ThCr2Si2-type LaCo2Si2 by DFT (r2SCAN) => phonon-limited resistivity at 300 K 19 μΩ cm
potassium zirconium ruthenium oxide K2ZrRuO6 in Fm-3m, No. 225 by DFT-PBEsol => phonon-limited resistivity at 300 K 12 μΩ cm